DFT results

Crystal; Symmetry; System; Functional; Remark; Result; experiment
(010)-oriented BaMgSi surface; Pnma; t_film = 11.9 Å; PBEsol+D3; -; specific surface energy 1.05 J m-2; -
KLi₂Sb; -; (010) surface slab, thickness ≈ 14 Å, indices referred to the ordered cell, Na substituted for the outermost Li; HISS+SOC; -; electron affinity χ 1.22 eV; -
Ba₂Mg₆Ge₃; P31m; substitutional Sn impurity at the Ge site (Sn_Ge), 1 out of 9; SevenNet-0 (machine-learned potential); -; energy of substitution -0.03 eV; -
CsSnF₃; Pnma; neutral F vacancy defect (Vac_F) (site 1 of 3), 40 atoms/cell; AM05; -; "cell spin magnetic moment 1 Bohr magnetons; maximum atom-resolved spin moment 0.286 Bohr magnetons"; -
rutile HfO2; P42/mnm; -; HSE06@PBE; -; calculated E_g (direct) 5.823 eV; HfO2 (phase not stated): smallest direct gap = 5.9 eV
V₂Ru; P3̄m1; -; GGA-PBEsol; -; softest optical mode frequency at q = 0 (negative if unstable) 221.2 1/cm; -
(0001)-oriented Fe₂Ni₇ surface; P3̄1m; t_film = 18.1 Å; HSE; -; calculated bandgap 0.00 eV; -
Ba2AuSn3; Fmmm; Pd substituting for Au, 1 in 4; GGA-PBEsol; -; density of states within about 0.4 eV of the Fermi energy 0.449 states/eV per atom; -
(112̄0)-oriented SrAg₂Te₂ surface; P3̄m1; t_film = 13.9 Å; TASK; -; electron affinity χ 1.99 eV; -
(110)-oriented TaCoNiAl surface; F4̄3m; t_film = 4.2 Å; r²SCAN; -; density of states within about 0.2 eV of the Fermi energy 1.112 states/eV per atom; -
Ba₄Cd₄P₄BrCl₃; R3m; -; r2SCAN+D3(BJ); -; m_e* 0.20 m_0; -
(0001)-oriented LaLuO₃ surface; R3̄; t_film = 10.2 Å; HSE12s; -; calculated bandgap 2.82 eV; bulk LaLuO3 (perovskite, Pnma): optical gap = 5.6 eV
YZrMo₄; F4̄3m; substitutional Hf impurity at the Zr site (Hf_Zr), 1 out of 4; rev-vdW-DF2; -; density of states within about 0.4 eV of the Fermi energy 0.894 states/eV per atom; -
La2CrO6; C2/c; (001) surface, 8.0 Å film; HSE; -; electron affinity χ 2.37 eV; -
MgYSc₄; P4/mmm; -; PET-OMat-S (machine-learned potential); -; bulk modulus 46 GPa; -
Nb₆Fe₇; R3̄m; -; GGA-PBEsol; -; "unit-cell edge length a 4.804 Å; cell length c 26.33 Å"; -
Sc3AsTe; P21/m; (100) surface, 19.2 Å film; GGA-PBEsol; -; density of states within about 0.2 eV of the Fermi energy 1.016 states/eV per atom; -
Li₂CdSiSe₂STe; Cm; -; HSE; doubtful: it includes the strain energy of another functional's geometry; ΔE_mix vs. Cm Li₂CdSiSe₃Te and Cm Li₂CdSiS₃Te -3.308 meV atom⁻¹; -
KLaS2; R-3m; (11-20) surface, 6.4 Å film; HSE; -; calculated E_g (direct) 2.814 eV; -
(001)-oriented Rh₂Pt₅ surface; C2/m; t_film = 18.2 Å; PET-OMat-S (machine-learned potential); -; specific surface energy 2.09 J m-2; -
NaLiTiF₆; P312; -; HSEsol; doubtful: it includes the strain energy of another functional's geometry; ΔE_mix vs. P3̄1m Li₂TiF₆ and P3̄1m Na₂TiF₆ 16.41 meV atom⁻¹; -
Cd₂Zn₄SSe₅; Cm; -; r²SCAN; -; "unit-cell edge length a 13.52 Å; unit-cell edge length b 4.070 Å; cell length c 11.62 Å"; -
BaNiO2; P3121; -; PET-OMat-S+D3(BJ) (machine-learned potential); -; "elastic stiffness coefficient c44 35.79 GPa; highest phonon frequency at q = 0 for the cell used in the calculation 609.5 1/cm; Poisson's ratio ν_H in the Hill approximation 0.402; isotropic aggregate V_P 4.387 km/s; polycrystalline transverse sound velocity 1.773 km/s; Debye temperature from elastic constants 232.7 K"; -
Cs2RbFeF6; Fm-3m; (110) surface, 13.0 Å film; EV93; -; electron affinity χ 3.07 eV; -
SrCuTaS₄; P2₁/m; substitutional Pd impurity at the Cu site (Pd_Cu), 1 out of 4; r2SCAN+D3(BJ)-ATM; doubtful: it relaxed to a cell whose proportions differ from the given one's by over 8%; "calculated largest E_g near the Fermi energy 1.585 eV; calculated energy separation between the highest filled and lowest empty states 0.558 eV"; -
RuNiGaAl; Pmmm; -; HSE; -; density of states within about 0.4 eV of the Fermi energy 0.182 states/eV per atom; -
(100)-oriented LaRhPdIn₂ surface; P4/nmm; t_film = 6.8 Å; HSE; -; work function Φ 3.66 eV; -
(010)-oriented InGa₄P₄As surface; Cm; t_film = 5.9 Å; HSE; -; electron affinity χ 4.67 eV; -
AsSeCl; C2/m; sheet, 3 layers; HSE06+D3; -; electron affinity χ 4.69 eV; -
Rb₅Hg₁₉; I4/m; neutral Rb vacancy defect (Vac_Rb) (16-fold site), 24-atom cell, Rb-rich growth conditions; vdW-DF-C09; doubtful: it includes the strain energy of another functional's geometry; formation energy 2.99 eV; -
Ga12Sn3Sb6TeS2; Fmm2; -; GGA-PBEsol; -; heat of formation -0.12 eV/atom; -
In5AlAs4P2; P1; -; PET-OMAD-S (machine-learned potential); -; bulk modulus 59 GPa; -